Computed values

formula & space group & case & theory & remark & result & measured \\
\hline
cubic perovskite FeBiO3 & - & - & revPBE & - & near-Fermi-level density of states (DOS, window half-width ≈ 0.2 eV) 0.489 states/eV per atom; spin polarisation near the Fermi level -57.66 %; largest local magnetic moment (spin contribution) 2.557 μB & FeBiO3 (R3c): ordered moment 3.8 μB (for Fe, approximate) \\
Ni8GeSi3 & Pm & - & r2SCAN meta-GGA & - & near-Fermi-level density of states (DOS, window half-width ≈ 0.4 eV) 0.408 states/eV per atom & - \\
Zn2Mg2S3Te & P3m1 & - & GGA-PBE & - & hole effective mass m_h* harmonically averaged over directions 0.412 m₀ & - \\
Zn4Se3Te & P3m1 & - & DFT-LDA & - & elastic Debye temperature θ_D 265.4 K & - \\
Bi2TeSe & P3m1 & -3% [1-100] uniaxial strain & PBE+D3(BJ) & - & average lateral strain 1.093 % & - \\
Pt2Ba & Fd-3m & - & GGA-PBEsol & - & unit-cell edge length a 7.892 Å; ρ_calc 14.25 g/cm3; average nearest-neighbor distance ⟨d_NN⟩ 2.951 Å & a = 7.92 Å (C15 Cu2Mg type) \\
SiGe & Pmma & - & LAK & - & calculated band gap 0.89 eV & Si0.5Ge0.5 (alloy, amorphous): optical gap 1.45 eV (film, hydrogenated a-Si,Ge:H, about 50 at.% Ge, glow discharge, Tauc plot) \\
PtTaAs2I2 & Pm & - & DFT-LDA & doubtful: it includes the strain energy of another functional's geometry & E_form -0.31 eV/atom & - \\
Sn2CaSrO6 & Fm-3m & - & revTPSS & - & V/N 13.4 Å3/atom & - \\
NbBiSr2O6 & Amm2 & - & r2SCAN meta-GGA & - & m_e* 0.84 m₀ & - \\
Al3InO6 & Cm & (010) in-plane biaxial strain of +0.8% & GGA-PBEsol & - & V/N 10.8 Å3/atom & - \\
CaMg4Mn & P-6m2 & - & MACE-MPA-0 (machine-learned potential) & without LO-TO splitting & top zone-centre optical mode 337 1/cm & - \\